Computed values

Compound & System & Functional & Remark & Result \\
\hline
amorphous In-Ga-Zn-O (In:Ga:Zn = 1:3:6) & Zn atom (bonded to 4 O; 2.78 Å from the defect) (the lower in coupling of 2 such) at interstitial H (charge +1; as a hydroxyl; nearest metals Zn at 2.5 Å, In at 2.5 Å, Zn at 2.8 Å, In at 2.8 Å and Zn at 2.8 Å) & LAK on r2SCAN geometries & such values missed their lab check; a learned potential made the glass & ⁶⁷Zn C_Q 33.4 MHz \\
amorphous In-Ga-Zn-O (In:Ga:Zn = 1:3:2) & Zn atom (bonded to 5 O; 3.23 Å from the defect) at interstitial H (charge -1; as H on metal; nearest metals Zn at 1.7 Å, In at 1.8 Å, Ga at 2.8 Å, In at 3.2 Å and Zn at 3.2 Å) & r2SCAN meta-GGA & such values missed their lab check; a learned potential made the glass; the structure isn't a minimum in HSE06; usually not the lowest form at this charge & ⁶⁷Zn C_Q -16.0 MHz; quadrupole asymmetry parameter η 0.48 \\
non-crystalline InGaZnO$_4$ & Zn atom (neighbours O at 1.86, 2.07 and 2.10 Å; H at 1.59 Å; nearest metal Ga at 2.72 Å; 1.59 Å from the defect) at interstitial H (charge -1; as H on metal; nearest metals Zn at 1.6 Å, Zn at 1.7 Å, Ga at 2.5 Å, Ga at 2.8 Å and In at 3.5 Å) & LAK on r2SCAN geometries & such values missed their lab check; a learned potential made the glass; usually not the lowest form at this charge; includes a lasting rearrangement of the glass & ⁶⁷Zn C_Q -32.0 MHz; quadrupole asymmetry parameter η 0.85 \\
amorphous In-Ga-Zn oxide (In:Ga:Zn = 3:1:2) & Zn atom (bonded to 4 O; 3.53 Å from the defect) at an O vacancy (charge 0; the missing O was bonded to 2 In and 1 Ga; nearest metals Ga at 1.5 Å, In at 1.8 Å, In at 2.5 Å, Ga at 3.4 Å and Zn at 3.5 Å) & HSE06 on r2SCAN geometries & such values missed their lab check; a learned potential made the glass & ⁶⁷Zn C_Q 12.7 MHz \\
indium zinc oxide (amorphous, 1 In per 3 Zn) & Zn atom (bonded to 4 O at 1.90 to 2.04 Å) (the higher in coupling of 2 such), no defects, quench #2 & LAK on r2SCAN geometries & such values missed their lab check; a learned potential made the glass & ⁶⁷Zn C_Q 18.7 MHz \\
amorphous In-Ga-Zn-O (In:Ga:Zn = 1:1:4) & Zn atom (bonded to 4 O; 2.97 Å from the defect) at interstitial H (charge -1; as H on metal; nearest metals Zn at 1.6 Å, Zn at 1.8 Å, In at 2.9 Å, Zn at 3.0 Å and In at 3.3 Å) & LAK on r2SCAN geometries & such values missed their lab check; a learned potential made the glass; usually not the lowest form at this charge & ⁶⁷Zn C_Q 24.3 MHz \\
amorphous In-Ga-Zn oxide (In:Ga:Zn = 5:1:6) & Zn atom (bonded to 5 O; 3.88 Å from the defect) at interstitial H (charge -1; as H on metal; nearest metals Ga at 1.6 Å, Ga at 2.4 Å, Zn at 2.4 Å, Zn at 2.9 Å and In at 3.2 Å) & r2SCAN meta-GGA & such values missed their lab check; a learned potential made the glass; usually not the lowest form at this charge; the sign means little, as η is near 1 & ⁶⁷Zn C_Q 26.3 MHz; quadrupole asymmetry parameter η 0.95 \\
amorphous In-Ga-Zn-O (In:Ga:Zn = 4:2:3) & Zn atom (bonded to 5 O; 3.45 Å from the defect) at an O vacancy holding one H (charge -1; as H on metal; the missing O was bonded to 2 In and 1 Ga; nearest metals Ga at 1.7 Å, In at 2.1 Å, Zn at 2.7 Å, In at 3.4 Å and Zn at 3.5 Å) & LAK on r2SCAN geometries & such values missed their lab check; a learned potential made the glass; it may ionize in a larger cell; metals trap two of the electrons, and in HSE06 such forms are almost never as stable as charge +1; includes a lasting rearrangement of the glass; the sign means little, as η is near 1 & ⁶⁷Zn C_Q 18.0 MHz \\
amorphous In-Ga-Zn-O (In:Ga:Zn = 2:1:2) & Zn atom (bonded to 4 O at 1.91 to 2.02 Å), no defects, quench #2 & r2SCAN with semicore states & such values missed their lab check; a learned potential made the glass & ⁶⁷Zn C_Q 26.9 MHz \\
indium zinc oxide (amorphous, 1 In per 5 Zn) & Zn atom (with a share of the trapped electrons; neighbours O at 1.94, 1.94 and 2.03 Å; nearest metal In at 2.68 Å; 1.68 Å from the defect) at an O vacancy (charge 0; the missing O was bonded to 1 In and 4 Zn; nearest metals Zn at 1.7 Å, Zn at 1.7 Å, In at 2.3 Å, Zn at 2.3 Å and Zn at 2.4 Å) & r2SCAN meta-GGA & such values missed their lab check; a learned potential made the glass; it may ionize in a larger cell; the sign means little, as η is near 1 & ⁶⁷Zn C_Q 18.1 MHz; quadrupole asymmetry parameter η 0.92 \\
amorphous In-Ga-Zn-O (In:Ga:Zn = 5:1:3) & Zn atom (bonded to 4 O; 2.56 Å from the defect) at interstitial H (charge +1; as a hydroxyl; nearest metals Ga at 2.4 Å, Zn at 2.5 Å, Zn at 2.6 Å, Zn at 3.1 Å and Ga at 3.2 Å) & r2SCAN meta-GGA & such values missed their lab check; a learned potential made the glass; includes a lasting rearrangement of the glass & ⁶⁷Zn C_Q 19.4 MHz; quadrupole asymmetry parameter η 0.22 \\